DFT results

Calculations on one H2O molecule in Si4O5N2 (amorphous) with transition-state theory on PBE0-D3(BJ) on r²SCAN+rVV10 geometries (remark: not checked against measurements; a learned potential made the glass; may hold only below about 10^2 Pa; for the intact gas, which may also react with the glass; uncertain by an order of magnitude or more; a real film may be far more permeable; in some cells a lower path may be missing, or the top is approximate, as no saddle converged) yield a log10 of the permeability in mol/(m s Pa) (dilute gas, 25 °C, median over 5 cells) of -30.3. With transition-state theory on r²SCAN+rVV10, we obtain for one He atom in organosilicate glass (SiCOH) with CH2 as a quarter of its bridges (modelled as Si32C16O48H32) (at one cell's bottleneck, in a ring of 7 Si and 7 O atoms, centred 2.46 Å from the nearest atom of the undisturbed glass, closest contact He to O 2.52 Å) (remark: not checked against measurements; the glass is a bond-switching model; uncertain by an order of magnitude or more; a real film may be far more permeable) a log10 of the permeability in mol/(m s Pa) (that cell's, dilute gas, 25 °C) of -14.7, a log10 of the permeability in mol/(m s Pa) (that cell's, dilute gas, 200 °C) of -14.1 and a log10 of the permeability in mol/(m s Pa) (that cell's, dilute gas, 400 °C) of -13.7. With transition-state theory on r²SCAN+rVV10, we obtain for one NH3 molecule in a-C:H with 36 at.% H (modeled as C96H54) (single-cell bottleneck, center-to-nearest-atom distance 1.77 Å in the pristine glass, closest gas–glass approach 1.65 Å between H and H) (remark: not checked against measurements; the glass is a bond-switching model; for the intact gas, which may also react with the glass; uncertain by an order of magnitude or more; a real film may be far more permeable) a log10 of the permeability in mol/(m s Pa) (that cell's, dilute gas, 200 °C) of -28.6 and a log10 of the permeability in mol/(m s Pa) (that cell's, dilute gas, 400 °C) of -24.6. With transition-state theory on r²SCAN+rVV10, we obtain for one triplet O2 molecule in amorphous SiOCN containing 11 atomic percent hydrogen (modeled as Si40O40N18C10H14) (bottleneck in one amorphous cell, ringed by 10 Si, 4 C and 6 O atoms, centred 1.34 Å from the closest atom of the unperturbed matrix, shortest contact d(O–H) = 2.14 Å) (remark: not checked against measurements; the glass is a bond-switching model; the search can miss sites where the gas takes an electron or reacts; the barrier is only a lower bound for its path; uncertain by an order of magnitude or more; a real film may be far more permeable) a log10 of the permeability in mol/(m s Pa) (that cell's, dilute gas, 25 °C) of -23.5, a log10 of the permeability in mol/(m s Pa) (that cell's, dilute gas, 200 °C) of -20.3 and a log10 of the permeability in mol/(m s Pa) (that cell's, dilute gas, 400 °C) of -18.6. With transition-state theory on r²SCAN+rVV10, we obtain for one HCl molecule in amorphous SiO2 with one OH group to six Si (modelled as Si36O75H6) (remark: not checked against measurements; the glass is a bond-switching model; uncertain by an order of magnitude or more; a real film may be far more permeable; in some cells the top is approximate, as no saddle converged, or a lower path may be missing) a log10 of the permeability in mol/(m s Pa) (dilute gas, 200 °C, median over 5 cells) of -23.3 and a log10 of the permeability in mol/(m s Pa) (dilute gas, 400 °C, median over 5 cells) of -20.8. With transition-state theory on PBE0-D3(BJ) on r²SCAN+rVV10 geometries, we obtain for one CO molecule in hydrogenated amorphous SiC with 42 atomic percent hydrogen (simulated as Si40C44H60) (remark: not checked against measurements; the glass is a bond-switching model; for the intact gas, which may also react with the glass; uncertain by an order of magnitude or more; a real film may be far more permeable; in some cells a lower path may be missing) a log10 of the permeability in mol/(m s Pa) (dilute gas, 25 °C, median over 5 cells) of -44.5, a log10 of the permeability in mol/(m s Pa) (dilute gas, 200 °C, median over 5 cells) of -33.8 and a log10 of the permeability in mol/(m s Pa) (dilute gas, 400 °C, median over 5 cells) of -28.4. Calculations on one Ne atom in porous OSG (SiCOH) network of composition Si27C18O45H54 with three Si atoms for every two methyl groups (bottleneck geometry for a single cell: centre to nearest atom of the empty glass 2.69 Å, shortest guest–glass separation Ne···H 2.71 Å) with transition-state theory on r²SCAN+rVV10 (remark: not checked against measurements; the glass is a bond-switching model; may be far too high, as there is hardly a barrier; a lower path may be missing; the top is approximate, as no saddle converged; uncertain by an order of magnitude or more; a real film may be far more permeable) yield a log10 of the permeability in mol/(m s Pa) (that cell's, dilute gas, 25 °C) of -11.7, a log10 of the permeability in mol/(m s Pa) (that cell's, dilute gas, 200 °C) of -11.9 and a log10 of the permeability in mol/(m s Pa) (that cell's, dilute gas, 400 °C) of -11.9. With transition-state theory on r²SCAN+rVV10, we obtain for one CH4 molecule in phosphosilicate glass (P/Si molar ratio 0.125, simulated as Si32P4O74) (closest guest–host pair H···O at 2.07 Å, in one cell's bottleneck, bounded by a ring of 9 Si, 1 P and 10 O and centred 2.12 Å from the nearest atom of the glass without the guest) (remark: not checked against measurements; the glass is a bond-switching model; uncertain by an order of magnitude or more; a real film may be far more permeable) a log10 of the permeability in mol/(m s Pa) (that cell's, dilute gas, 25 °C) of -38.7, a log10 of the permeability in mol/(m s Pa) (that cell's, dilute gas, 200 °C) of -30.1, a log10 of the permeability in mol/(m s Pa) (that cell's, dilute gas, 400 °C) of -25.6 and a log10 of the permeability in mol/(m s Pa) (that cell's, dilute gas, 900 °C) of -21.0. With transition-state theory on r²SCAN+rVV10, we obtain for one HCl molecule in fluorinated silica glass (SiOF) at 7 at.% F (simulated as Si36F8O68) (bottleneck geometry for a single cell: centre to nearest atom of the empty glass 2.53 Å, shortest guest–glass separation H···F 1.75 Å) (remark: not checked against measurements; the glass is a bond-switching model; uncertain by an order of magnitude or more; a real film may be far more permeable) a log10 of the permeability in mol/(m s Pa) (that cell's, dilute gas, 200 °C) of -18.1, a log10 of the permeability in mol/(m s Pa) (that cell's, dilute gas, 400 °C) of -17.1 and a log10 of the permeability in mol/(m s Pa) (that cell's, dilute gas, 900 °C) of -15.9. Calculations on one HCl molecule in amorphous SiO2 with transition-state theory on r²SCAN on r²SCAN+rVV10 geometries (remark: not checked against measurements; a learned potential made the glass; uncertain by an order of magnitude or more; a real film may be far more permeable) yield a log10 of the permeability in mol/(m s Pa) (dilute gas, 200 °C, median over 5 cells) of -31.8, a log10 of the permeability in mol/(m s Pa) (dilute gas, 400 °C, median over 5 cells) of -26.8 and a log10 of the permeability in mol/(m s Pa) (dilute gas, 900 °C, median over 5 cells) of -21.7. With transition-state theory on r²SCAN on r²SCAN+rVV10 geometries, we obtain for one CH4 molecule in a-SiOC (9 at.% C, H-free, Si42C10O64 supercell) (remark: not checked against measurements; the glass is a bond-switching model; may hold only below about 10^5 Pa; uncertain by an order of magnitude or more; a real film may be far more permeable) a log10 of the permeability in mol/(m s Pa) (dilute gas, 25 °C, median over 5 cells) of -41.8. With transition-state theory on r²SCAN+rVV10, we obtain for one triplet O2 molecule in Si2N2O (amorphous) (single-cell bottleneck, center-to-nearest-atom distance 1 Å in the pristine glass, closest gas–glass approach 2.14 Å between O and O) (remark: not checked against measurements; a learned potential made the glass; the search can miss sites where the gas takes an electron or reacts; for the intact gas, which may also react with the glass; the gas reacts beyond the saddle; the gas is partly an ion, which semilocal DFT favours; another electronic state may be lower; uncertain by an order of magnitude or more; a real film may be far more permeable) a log10 of the permeability in mol/(m s Pa) (that cell's, dilute gas, 25 °C) of -105.9, a log10 of the permeability in mol/(m s Pa) (that cell's, dilute gas, 200 °C) of -72.5, a log10 of the permeability in mol/(m s Pa) (that cell's, dilute gas, 400 °C) of -55.5 and a log10 of the permeability in mol/(m s Pa) (that cell's, dilute gas, 900 °C) of -38.3. With transition-state theory on r²SCAN+rVV10, we obtain for one He atom in amorphous SiBCN containing 8 atomic percent hydrogen (modeled as Si28B24N54C8H10) (at the diffusion bottleneck of one supercell, ring containing 3 Si, 4 B, 1 C and 6 N, centred 1.46 Å from the nearest atom of the undistorted network, closest approach He···H 1.74 Å) (remark: not checked against measurements; the glass is a bond-switching model; uncertain by an order of magnitude or more; a real film may be far more permeable) a log10 of the permeability in mol/(m s Pa) (that cell's, dilute gas, 25 °C) of -21.2, a log10 of the permeability in mol/(m s Pa) (that cell's, dilute gas, 200 °C) of -18.2 and a log10 of the permeability in mol/(m s Pa) (that cell's, dilute gas, 400 °C) of -16.7. Calculations on one H2O molecule in a-SiCN:H (39 at.% H, Si36N22C28H54) with transition-state theory on r²SCAN on r²SCAN+rVV10 geometries (remark: not checked against measurements; the glass is a bond-switching model; may hold only below about 10^3 Pa; for the intact gas, which may also react with the glass; uncertain by an order of magnitude or more; a real film may be far more permeable) yield a log10 of the permeability in mol/(m s Pa) (dilute gas, 25 °C, median over 5 cells) of -19.1. With transition-state theory on r²SCAN+rVV10, we obtain for one NO molecule in OSG network (SiCOH) of composition Si30C10O55H30 with a third as many CH3 groups as silicon atoms (remark: not checked against measurements; the glass is a bond-switching model; the search can miss sites where the gas takes an electron or reacts; uncertain by an order of magnitude or more; a real film may be far more permeable; in some cells the gas only turns or shifts at the saddle, or the top is approximate, as no saddle converged, or the barrier is only a lower bound for its path) a log10 of the permeability in mol/(m s Pa) (dilute gas, 25 °C, median over 5 cells) of -20.0, a log10 of the permeability in mol/(m s Pa) (dilute gas, 200 °C, median over 5 cells) of -18.1 and a log10 of the permeability in mol/(m s Pa) (dilute gas, 400 °C, median over 5 cells) of -17.1. With transition-state theory on r²SCAN+rVV10, we obtain for one He atom in amorphous silicon nitride with 20 at.% incorporated H (SiN:H, simulated as Si44N62H26) (bottleneck site of one supercell, within a ring formed by 10 Si and 10 N atoms, centred 1.69 Å from the closest atom of the undistorted network, shortest contact He···H = 1.94 Å) (remark: not checked against measurements; the glass is a bond-switching model; uncertain by an order of magnitude or more; a real film may be far more permeable) a log10 of the permeability in mol/(m s Pa) (that cell's, dilute gas, 25 °C) of -19.1, a log10 of the permeability in mol/(m s Pa) (that cell's, dilute gas, 200 °C) of -16.9 and a log10 of the permeability in mol/(m s Pa) (that cell's, dilute gas, 400 °C) of -15.7. With transition-state theory on PBE0-D3(BJ) on r²SCAN+rVV10 geometries, we obtain for one Kr atom in AlN (amorphous) (remark: not checked against measurements; a learned potential made the glass; uncertain by an order of magnitude or more; a real film may be far more permeable; in some cells a lower path may be missing, or the gas only turns or shifts at the saddle) a log10 of the permeability in mol/(m s Pa) (dilute gas, 25 °C, median over 5 cells) of -158.6, a log10 of the permeability in mol/(m s Pa) (dilute gas, 200 °C, median over 5 cells) of -105.4 and a log10 of the permeability in mol/(m s Pa) (dilute gas, 400 °C, median over 5 cells) of -78.4. With transition-state theory on r²SCAN+rVV10, we obtain for one Ne atom in Si3N4 (amorphous) (bottleneck of one cell, ring = 5 Si + 5 N, d(bottleneck center–nearest atom) = 1.18 Å in the unperturbed host, guest–host d_min = 2.20 Å for Ne···N) (remark: not checked against measurements; a learned potential made the glass; bonds of the glass change; uncertain by an order of magnitude or more; a real film may be far more permeable) a log10 of the permeability in mol/(m s Pa) (that cell's, dilute gas, 25 °C) of -88.8, a log10 of the permeability in mol/(m s Pa) (that cell's, dilute gas, 200 °C) of -61.2, a log10 of the permeability in mol/(m s Pa) (that cell's, dilute gas, 400 °C) of -47.3 and a log10 of the permeability in mol/(m s Pa) (that cell's, dilute gas, 900 °C) of -33.2.